First-principles data

Q: What does r2SCAN+rVV10//rev-vdW-DF2 give for the reaction Ir(CH3C(O)CC(CH3)O)(acac)* → Ir(acac)* + CH3C(O)CC(CH3)O* on Ir(211) (acac: acetylacetonate) (remark: the same calculation in rev-vdW-DF2 missed its lab check)?
A: The barrier height from the adsorbed reactant to the transition state is 0.81 eV.

Q: What does HSE06 hybrid DFT give for K incorporated on the C sublattice (K_C) in zincblende SiC (remark: a less sure level)?
A: The FWHM at room temperature of the luminescence from hole capture by a centre of charge +2 is 0.32 eV.